Simulation summary

Q: What does DFT (PBEsol) give for MgZnSe₂ (space group R3m) (at 0.5 GPa) (remark: without LO-TO splitting)?
A: The ω_max(Γ) is 298 cm⁻¹.